Simulation summary

According to DFT (PBEsol), the band of the antisymmetric Si-N stretch of NH bonded to two Si (mixed with the Si-O stretch of OH bonded to Si; 2 modes per cell) on amorphous Si2N2O with 1.7 NH2, 3.4 OH and 3.4 NH per nm² (1.2 nm² cell) (remark: not checked against measurements; one small patch, and a learned potential made the glass; rough, from few k-points) has an IR band intensity per simulation cell (sum over both field directions parallel to the surface) of 120 km/mol. According to r2SCAN ΔSCF, a pair made of a Te substitutional and O at an interstitial site in diamond cubic Si in Fd-3m (charge +2, atom: O with 2 Si at 1.60 to 1.63 Å, part of the defect) (remark: such values missed their lab check; one k-point can split like atoms by about 0.3 eV) has an O 1s core-level shift with respect to the oxygen interstitial in the 0 charge state of 0.92 eV, an O 1s BE shift due to initial-state effects, relative to the O_i defect at q = 0 of 0.92 eV and a final-state relaxation contribution to the O 1s BE shift (reference: O interstitial at charge 0) of 0.00 eV. At the HSE06 hybrid DFT level, a Zr atom (bonded to 7 O at 1.97 to 2.67 Å; 2.6 Å from the defect's centre; 1.2 Å into the orthorhombic Hf0.5Zr0.5O2 from the interface) at interstitial H (charge +1; 0.4 Å into the orthorhombic Hf0.5Zr0.5O2 from the interface) in a stack of orthorhombic Hf0.5Zr0.5O2(100) on amorphous SiO2 (remark: one small model of the interface; the alloy is an ordered stand-in) shows a Zr IAO charge (ground state) of 1.66 e. According to HSE06 hybrid DFT, a threefold-coordinated Ge atom with three Ge neighbors close to the interface of Ge(001) with nitrided GeO<sub>2</sub> (0.9 Å into the Ge from interface 1) (remark: one site in one model; one charge is only metastable; this method failed its lab check on Si and SiC) has a Fermi energy relative to the Ge VBM at which charge states +1 and 0 are equally stable of -0.44 eV. According to HSE06 on r2SCAN geometries, an O atom (neighbours Ga at 1.90 Å (which has 4 O), Ga at 1.95 Å (4 O), Zn at 2.09 Å (4 O), In at 2.31 Å (4 O); 2.86 Å from the defect) at an O vacancy (charge +2; the missing O was bonded to 1 In and 2 Ga; nearest metals In at 2.1 Å, Ga at 2.6 Å, Ga at 2.6 Å, In at 3.3 Å and Zn at 3.4 Å) in InGaZnO<sub>4</sub> in a low-density amorphous state at 5.53 g/cm³ (remark: such values missed their lab check; a learned potential made the glass; the sign means little, as η is near 1) has an electric quadrupole coupling constant C_Q of the O-17 nucleus of -2.31 MHz and an EFG tensor asymmetry of 0.97. According to r2SCAN with semicore states, an O atom (bonded to 1 In and 3 Zn at 1.98 to 2.11 Å) in amorphous In-Zn mixed oxide with a molar In-to-Zn ratio of 1:1 (defect-free, quenched sample 3) (remark: such values missed their lab check; a learned potential made the glass; the sign means little, as η is near 1) has an electric quadrupole coupling constant C_Q of the O-17 nucleus of -2.37 MHz. At the HSE06 hybrid DFT level, a pair made of a Sr vacancy defect and H at an interstitial site in tetragonal SrTiO<sub>3</sub> in I4/mcm (charge 0, spin 1/2, about C1 symmetry) (remark: this charge is never the stable one; some of the distortion may be the host's own) shows an integrated spin density summed over all H sites of 0.00 electrons, an integrated spin density summed over all O sites of 1.07 electrons, an integrated spin density summed over all Sr sites of -0.01 electrons and an integrated spin density summed over all Ti sites of -0.07 electrons. At the optB88-vdW//rev-vdW-DF2 level, the conversion of adsorbed MoF<sub>5</sub> and adsorbed boron into adsorbed MoF<sub>4</sub> and adsorbed BF on Mo(110) (remark: the same calculation in rev-vdW-DF2 missed its lab check; a lower path, on which other bonds change too, may exist) shows an activation barrier with respect to the separately adsorbed reactants of 1.15 eV. At the HSE06 (relaxed in HSE06) level, interstitial H in amorphous In-Ga-Zn oxide (In:Ga:Zn = 5:1:6) (remark: a learned potential made the glass; not checked against measurements; some of its traps are shallow in r2SCAN, and may ionise in a larger cell) shows a standard deviation across sites of the energy of a hydroxyl next to two trapped electrons relative to the hydride in charge state -1 of 0.42 eV. According to scalar-relativistic LDA, an isolated neutral Be–Y atom pair (lowest electronic state found, relative to the separate atoms) (remark: not checked against measurements) has a pair potential V(r) at r = 0.8 Å of 89.49 eV, a pair potential V(r) at r = 0.9 Å of 57.65 eV, a pair potential V(r) at r = 1 Å of 36.97 eV, a pair potential V(r) at r = 1.1 Å of 23.71 eV, a pair potential V(r) at r = 1.2 Å of 15.36 eV and a pair potential V(r) at r = 1.3 Å of 10.15 eV. According to HSE06 hybrid DFT, interstitial H atom in the vicinity of the a-HfO<sub>2</sub>/a-InGa<sub>3</sub>Zn<sub>2</sub>O<sub>8</sub> interface (1.4 Å into the amorphous InGa3Zn2O8 from interface 1, bonded to 1 O at charge +1, bonded to 1 In + 1 Zn at charge -1, Fermi level at the VBM of amorphous InGa3Zn2O8, against H2 molecules) (remark: one site in one model; not checked against measurements) has a ΔE<sub>f</sub>, charge state +1 of -3.59 eV and a ΔE<sub>f</sub>, charge state 0 of 2.37 eV. According to LC-ωPBE, a Si dangling bond (backed by two Si and one Ge, a model of the Pb1 centre) near the interface of SiO<sub>2</sub> on pseudomorphic Si<sub>0.75</sub>Ge<sub>0.25</sub>(001) with the in-plane lattice constant of Si (1.0 Å into the Si0.75Ge0.25 from interface 1, total charge 0, reaction: Si• + HF → Si-F + H) (remark: one path at one site in one model; an end point may not be fully relaxed; not checked against measurements) has a final-state energy on the reaction path, measured from the unreacted neutral dangling bond and isolated HF of 0.49 eV and an energy of the separated products relative to the separated reactants of 0.46 eV. According to PBEsol on HSE06 geometries, F on N's site next to a vacancy of Ga in wurtzite GaN in P63mc (charge +1, spin 1, about Cs symmetry, nucleus: Ga with 4 N at 1.87 to 1.98 Å, 4.68 Å from the atom with the most spin) (remark: the ground state is unsure) has a nuclear quadrupole coupling constant (NQCC) of gallium-69 of -21.5 MHz and a spin density integrated over the atom's Voronoi cell of 0.004 electrons. At the r2SCAN+rVV10 level, a C atom (bonded to 3 H and C; one of 12 alike) of gaseous tetrakis(tert-butoxo)zirconium (Zr(OtBu)4) (isolated molecule) shows a carbon–hydrogen bond length of 1.09 Å and a r(C-C) of 1.53 Å. At the RPBE-D3//r2SCAN+rVV10 level, RuCp2 adsorbed on α-cristobalite SiO2(101) with 4.9 F per nm² (coverage 0.61 per nm², intact) (remark: not checked against measurements) shows a ΔE<sub>ads</sub> (negative means binding) of -0.41 eV. According to rev-vdW-DF2, the surface reaction CH<sub>2</sub>NH<sub>2</sub>_ads → CHNH<sub>2</sub>_ads + H_ads on IrAl(110), Al/Ir termination has a breaking C-H bond distance at the TS of 1.48 Å, a magnitude of the TS imaginary frequency with the slab atoms held fixed of 708 cm⁻¹, a net Bader charge of the adsorbate at the transition state of -0.39 e and a zero-point energy contribution to the forward activation barrier of -0.14 eV. According to PBE0-D3(BJ)//ωB97X-D3(BJ), gaseous MoO2(OiPr)⁻ (singlet, anion of: isopropoxodioxomolybdenum) has a singlet-to-triplet electronic energy change of 0.12 eV. According to scalar-relativistic CCSD(T), an isolated neutral Al–Sb atom pair (lowest electronic state found, relative to the separate atoms) (remark: not checked against measurements) has a pair potential V(r) at r = 0.2 Å of 11641.8 eV, a pair potential V(r) at r = 0.25 Å of 7179.8 eV, a pair potential V(r) at r = 0.3 Å of 4781.1 eV, a pair potential V(r) at r = 0.35 Å of 3331.6 eV, a pair potential V(r) at r = 0.45 Å of 1698.3 eV and a pair potential V(r) at r = 0.5 Å of 1255.8 eV. According to PBE0-D3(BJ)//ωB97X-D3(BJ), gaseous SrMe2 (name: dimethylstrontium) (remark: not checked against measurements) has an ionization energy without geometry relaxation of 6.81 eV, an adiabatic IP of 6.54 eV, a VEA of 0.67 eV, an EA_adiab of 0.74 eV and a negative-ion vertical detachment energy of 0.76 eV. At the ωB97M-V//ωB97X-D3(BJ) level, the splitting of SiF(NH<sub>2</sub>)⁺ in vacuum into neutral SiF and the NH<sub>2</sub> cation (remark: not checked against measurements) shows a fragmentation energy at 0 K of 6.43 eV. At the r2SCAN+rVV10 level, the etch step (*Ge)(*GeH)2GeF + H2O(g) → (*Ge)(*GeH)GeF(OH) + *GeH2 (H2O breaking the Ge-Ge chain bond) on Ge(110) with a monolayer of H (one on each outermost Ge atom) (1.36 nm² cell) shows a Δμ<sub>z</sub> per cell (TS − initial surface, z pointing out of the surface) of 0.10 e Å, a Hirshfeld charge at the saddle point on the O atom taking part in the reaction of -0.20 e, a Hirshfeld charge at the saddle point on the H atom taking part in the reaction of 0.03 e and a Δμ<sub>z</sub> per cell (surface with adsorbed products − initial surface, z pointing out of the surface) of 0.10 e Å. At the HSE06 on r2SCAN geometries level, an O atom (bonded to 1 Ga and 3 Zn at 1.84 to 2.30 Å) in amorphous Ga-Zn mixed oxide with a molar Ga-to-Zn ratio of 1:2 (defect-free, quenched sample 2) (remark: such values missed their lab check; a learned potential made the glass) shows an electric quadrupole coupling constant C_Q of the O-17 nucleus of -2.74 MHz. According to r2SCAN meta-GGA, one Se atom replacing one Si atom at the (4,2)-type single Shockley SF on (0001) in hexagonal SiC in P6<sub>3</sub>mc (6H polytype, Zhdanov numbers counted towards the Si face, charge 0) (remark: not checked against measurements; a lower structure may be missing) has a ΔE<sub>seg</sub> (site adjacent to the fault plane, nearest position, negative = segregation favored) of 0.116 eV and an E<sub>seg</sub> at the most stable site near the fault, negative for binding of -0.001 eV. At the CCSD(T)//ωB97X-D3(BJ) level, dissociative electron attachment to gas-phase C<sub>2</sub>F<sub>3</sub> yielding F⁻ and C<sub>2</sub>F<sub>2</sub> (parent molecule: trifluorovinyl radical) (remark: not checked against measurements) shows a thermochemical onset at 0 K of -0.23 eV. According to optB88-vdW//rev-vdW-DF2, cyclo[CH<sub>2</sub>CH<sub>2</sub>CH<sub>2</sub>CH<sub>2</sub>CH<sub>2</sub>]* ⟶ cyclo[CH<sub>2</sub>CH<sub>2</sub>CH<sub>2</sub>CH<sub>2</sub>CH]* + H* on NbSi<sub>2</sub>(10-12) with Si termination (remark: not checked against measurements) has a reaction energy relative to isolated adsorbed species, without coadsorbate interactions of -0.30 eV. At the r2SCAN meta-GGA level, an O vacancy (charge +1; the missing O was bonded to 3 Ga; nearest metals Ga at 1.6 Å, Ga at 1.9 Å, Ga at 2.2 Å, Zn at 3.4 Å and Ga at 3.5 Å) in amorphous Ga-Zn oxide (Ga:Zn = 2:1) (remark: not checked against measurements; a learned potential made the glass; this form is never the stable one in HSE06) shows a standard deviation of the complete electron paramagnetic resonance line shape from hyperfine coupling to indium, gallium and hydrogen nuclei of 52.4 mT, a second-moment width √M<sub>2</sub> of the full In, Ga and H ESR hyperfine envelope omitting the nucleus with the largest share of M<sub>2</sub> of 9.5 mT and a spin participation ratio (as a fraction of a cell of about 170 atoms) of 0.049. At the r2SCAN meta-GGA level, an H atom (neighbours Zn at 1.82 Å (which has 3 O), Zn at 1.98 Å (4 O); nearest O at 2.49 and 2.70 Å) with the most spin in its sphere at an O vacancy holding two H (charge +1; as two H on metals; the missing O was bonded to 1 In and 3 Zn; nearest metals Zn at 2.0 Å, Zn at 2.1 Å, In at 2.2 Å, Zn at 2.8 Å and Zn at 3.3 Å) in a-In–Ga–Zn–O with cation ratio In:Ga:Zn = 3:1:1 (remark: a learned potential made the glass; the structure isn't a minimum in HSE06; this form is never the stable one in HSE06) shows a one-third of the trace of the ¹H hyperfine tensor of 584 MHz, a weakest principal hyperfine coupling to the hydrogen-1 nucleus of 582 MHz, an A<sub>mid</sub>(¹H) (hyperfine principal value of intermediate magnitude) of 583 MHz and a largest-magnitude eigenvalue of the ¹H hyperfine matrix of 586 MHz. At the r2SCAN-D4//ωB97X-D3(BJ) level, the gas-phase dissociative ionization e⁻ + GaCl(NMe2) → Ga(NMe2)⁺ + Cl + 2 e⁻ (remark: not checked against measurements) shows a thermochemical onset at 0 K of 9.99 eV. According to PBE0-D3(BJ)//ωB97X-D3(BJ), the gas-phase dissociative ionization e⁻ + W(C2Me2)(CO)4 → W(CO)4 + MeC≡CMe⁺ + 2 e⁻ (C2Me2: 2-butyne) (remark: not checked against measurements) has a thermochemical onset at 0 K of 11.65 eV. According to B2GP-PLYP-D3(BJ)//ωB97X-D3(BJ), the gas-phase dissociative electron attachment e⁻ + GeCl3(OiPr) → GeCl3 + OiPr⁻ (remark: not checked against measurements) has a thermochemical onset at 0 K of 2.05 eV. At the harmonic transition-state theory on RPBE//rev-vdW-DF2 level, cyclo[CH(SiH<sub>2</sub>)CHCHCHCH]* → cyclo[CH(SiH)CHCHCHCH]* + H* on Si-terminated RhSi(011) (MnP type, b < a < c) shows a log₁₀ of the forward rate constant k<sub>f</sub> (s⁻¹) at 200 °C of 8.9, a log₁₀ of the forward rate constant k<sub>f</sub> (s⁻¹) at 300 °C of 9.7, a log₁₀ of the forward rate constant k<sub>f</sub> (s⁻¹) at 400 °C of 10.3 and a log10 of the reverse rate constant in s⁻¹ at 300 °C, per site at unit coverages of 9.8. At the HSE06 ΔSCF on r2SCAN+rVV10 geometries level, a Cl atom (bonded to Hf, and to Mg of the surface; one of 4 alike) of intact adsorbed HfCl4 on pristine MgO(100) (coverage 0.71 per nm²) (remark: not checked against measurements; a bond of the surface opens) shows a Cl 2p3/2 binding energy shift relative to Cl bonded to Hf in gas-phase HfCl<sub>4</sub> of -2.65 eV.